crystal & symmetry & theory & density of states within about 0.2 eV of the Fermi level [states/eV per atom] \\
\hline
IrAl8 & I4/mmm & LAK & 0.408 \\